Calculated properties

When one impact of a neutral 50 eV Ar atom on rearranged form of amorphous SiO2 with F (incident along the normal, aimed at a point 0.1 Å from the highest Si atom, on a line that passes 0.89 Å from F 0.8 Å above the top and 0.10 Å from Si 0.4 Å below the top, slab at 0 K) is calculated with RPBE on r2SCAN geometries (remark: not checked against measurements; one trajectory, not a mean; a learned potential made the glass), the lasting energy change (of the relaxed slab and whatever left it, at rest, over the untouched slab and the free projectile) is 6.63 eV.